the reaction CH3OH* → CH3* + OH* on Rh(111) precovered with 1.9 (MeCp) per nm² (in-plane cell area 1.57 nm²) was studied in optB88-vdW//rev-vdW-DF2 (remark: not checked against measurements), where its reaction energy (each species adsorbed separately) equals -0.24 eV.
the reaction Ir(EtCp)(cod)* → Ir(cod)* + (EtCp)* on Ir(100) (cod: 1,5-cyclooctadiene) was studied in optB88-vdW//rev-vdW-DF2 (remark: this method puts whole depositions too far uphill), where its reaction energy (each species adsorbed separately) equals -3.90 eV.